DFT results

1. Al1 C2 Cr3 [P63/mmc], element: C, hole: whole: r2SCAN, with a whole hole X-ray absorption cross section at the first maximum of the carbon K edge in the full-core-hole approximation 3.019 Mb